Simulation summary

[RPBE//r2SCAN+rVV10] bare ruthenium(0001), reaction C8H17S* + H2O → OctSH + OH* at a full inhibitor layer of 1-octanethiol (bound by OctSH → C8H17S* + ½ H2; 5.7 per nm²), 1.57 nm² cell (remark: r2SCAN+rVV10 missed its lab check on layers' densities and losses): barrier height measured from the adsorbed state = 1.86 eV, ETS relative to the separated reactants = 2.45 eV, ΔE_rxn (separated reactants → adsorbed products) = 2.45 eV, overall reaction energy, separated reactants to separated products = -0.17 eV, reaction energy between isolated reactants and isolated products, surface annealed = -0.42 eV, byproduct desorption energy, E_des = -2.62 eV
[rev-vdW-DF2//r2SCAN+rVV10] clean (100)-oriented TiN surface, reaction Mo(CO)6 → Mo(CO)5* + CO* at a full inhibitor layer of butanoic acid (bound by nPrCOOH → C4H7O2* + ½ H2; 5.6 per nm²), less one molecule per cell,, 1.78 nm² cell (remark: not checked against measurements; from a constrained structure, not a true saddle): ETS relative to the separated reactants = 1.53 eV, barrier height measured from the adsorbed state = 1.85 eV, change in transition-state energy on inhibition, inhibited minus uninhibited, most favourable site on each surface = 2.11 eV
[transition-state theory on r2SCAN+rVV10] amorphous HfO2 with 6.7 F per nm², reaction HfCl4 → HfCl3* + Cl*, 1.19 nm² cell, gas at 10 Pa (remark: this method missed its lab check on sticking probabilities; a lower path may exist; an unconfirmed saddle; includes a rearrangement of the surface; one patch of a glass that a learned potential made; the product can fall back, so it assumes a further step that takes 1 s; the saddle may be that of another motion; the slab has a lower form; with estimated vibrations): log10 of the site-normalised net rate (s⁻¹) at 150 °C, parallel reactions not considered = 0.3, log10 of the site-normalised net rate (s⁻¹) at 250 °C, parallel reactions not considered = 0.2, log10 of the site-normalised net rate (s⁻¹) at 350 °C, parallel reactions not considered = 0.2, log10 of the site-normalised net rate (s⁻¹) at 450 °C, parallel reactions not considered = -0.6
[transition-state theory on rev-vdW-DF2//r2SCAN+rVV10] amorphous Al2O3 with 7.2 OH per nm² after the reaction O-H* + Ru(EtCp)(NC4H4) → O-Ru(EtCp)* + pyrrole, reaction Ru(EtCp)* + H2 → RuH(EtCp)* + H* (with that H on an atom that held the fragment), 1.11 nm² cell, gas at 10 Pa (remark: not checked against measurements; one patch of a glass that a learned potential made; the precursor's own reaction is doubtful; the reference surface relaxed to a lower form; the slab has a lower form): kB T² d ln k/dT for the reaction from the adsorbed state at 250 °C = 0.91 eV, log10[k(250 °C)/s⁻¹] for the adsorbed precursor state reacting = 4.3, log10 of the gross forward rate per site in s⁻¹ at 250 °C, not corrected for the reverse reaction = -5.4
[r2SCAN+rVV10] amorphous SiO2 surface bearing 4.1 OH groups per nm², reaction O-H* + Ru(EtCp)(NC4H4) → O-Ru(EtCp)* + pyrrole (Ru(EtCp)(NC4H4) = (ethylcyclopentadienyl)(pyrrolyl)ruthenium) at a full inhibitor layer of (dimethylamino)trimethylsilane (bound by SiMe3(NMe2) + H* → SiC3H9* + C2H7N; 2.8 per nm²), less one molecule per cell,, 1.45 nm² cell (remark: not checked against measurements; one patch of a glass that a learned potential made; the slab has a lower form): ΔE_rxn (separated reactants → adsorbed products) = -0.20 eV, overall reaction energy, separated reactants to separated products = 1.08 eV
[optB88-vdW//r2SCAN+rVV10] 4H-SiC(0001), with one OH on each top Si atom, methoxo(methyl)bis(methylcyclopentadienyl)hafnium adsorbed, 0.98 nm² cell (remark: not checked against measurements; on the hexagonally stacked one of this polytype's two terraces): molecular ΔE_ads (negative for binding) = -1.02 eV
[HSE06-D3(BJ)//r2SCAN+rVV10] amorphous Si2N2O (1.7 NH2/nm², 3.4 OH/nm², 3.4 NH/nm²), reaction O-H* + Hf(MeCp)2Me(OMe) → O-Hf(MeCp)2(OMe)* + CH4 (Hf(MeCp)2Me(OMe) = methoxo(methyl)bis(methylcyclopentadienyl)hafnium), 1.18 nm² cell (remark: r2SCAN+rVV10 missed its lab check on barriers; its edge-sharing tetrahedra may be unusually reactive; one patch of a glass that a learned potential made; the slab has a lower form): barrier height measured from the adsorbed state = 0.99 eV, ETS relative to the separated reactants = -0.30 eV
[rev-vdW-DF2//r2SCAN+rVV10] disordered RuO2/Ru(0001) with 3.8 OH nm⁻², a stand-in for ruthenium's native oxide, reaction O-H* + Hf(NMe2)4 → O-Hf(NMe2)3* + HNMe2 (Hf(NMe2)4 = tetrakis(dimethylamido)hafnium) at a full inhibitor layer of bis(dimethylamino)dimethylsilane (bound by SiMe2(NMe2)2 + H* → SiC4H12N* + C2H7N; 1.9 per nm²), less one molecule per cell,, 1.57 nm² cell (remark: not checked against measurements; from a constrained structure, not a true saddle; its electronic state is in doubt; one patch of a glass that a learned potential made; the products lie above the transition state): ETS relative to the separated reactants = -2.77 eV, change in transition-state energy on inhibition, inhibited minus uninhibited, most favourable site on each surface = 0.02 eV
[rev-vdW-DF2//r2SCAN+rVV10] bare Mo(110), reaction [C4H9S]* + MoO2Br2 → Br* + [C4H9S]MoO2Br* at a full inhibitor layer of butanethiol (bound by BuSH → C4H9S* + ½ H2; 5.9 per nm²), 1.54 nm² cell (remark: not checked against measurements; the top may be a constrained point on the way into the layer): ETS relative to the separated reactants = 1.47 eV
[optB88-vdW//r2SCAN+rVV10] bare copper(111), reaction Hf(NMe2)4 → Hf(NMe2)3* + NMe2* (Hf(NMe2)4 = tetrakis(dimethylamido)hafnium) at a full inhibitor layer of isopropanol (bound by iPrOH → C3H7O* + ½ H2; 3.4 per nm²), 1.48 nm² cell (remark: not checked against measurements; from a constrained structure, not a true saddle; the inhibitors move aside, over an unknown barrier): ETS relative to the separated reactants = 1.47 eV, barrier height measured from the adsorbed state = 2.30 eV
[transition-state theory on r2SCAN+rVV10] W(110)-(2×1)-O (0.5 ML, threefold hollow sites), reaction MoCl5 → MoCl4* + Cl* at a full inhibitor layer of butanethiol (bound by BuSH → C4H9S* + ½ H2; 5.3 per nm²), less one molecule per cell,, 1.70 nm² cell, gas at 10 Pa (remark: not checked against measurements; an unconfirmed saddle; each molecule is taken to wait as the bound ion; the adsorbed precursor is ionized, so this holds only at about one per cell; the reference layer relaxed to a lower form; with estimated vibrations): log10 of the attempt frequency for reaction from the adsorbed state in s⁻¹ at 400 °C = 12.4, log10[k(400 °C)/s⁻¹] for the adsorbed precursor state reacting = 6.5
[transition-state theory on ωB97M-V//r2SCAN+rVV10] hydroxylated m-ZrO2(-111) with 4.5 × 10¹⁴ bridging OH/cm², reaction [C2H3O2]* + HfCl4 → Cl* + [C2H3O2]HfCl3* at a full inhibitor layer of acetic acid (bound by AcOH + OH* → C2H3O2* + H2O; 4.5 per nm²), less one molecule per cell,, 1.33 nm² cell, gas at 10 Pa (remark: not checked against measurements; a higher saddle may lie on the way; an unconfirmed saddle; with estimated vibrations): kB T² d ln k/dT for the reaction from the adsorbed state at 250 °C = 0.27 eV, log10[k(250 °C)/s⁻¹] for the adsorbed precursor state reacting = 10.5, log10 of the gross forward rate per site in s⁻¹ at 250 °C, not corrected for the reverse reaction = 4.1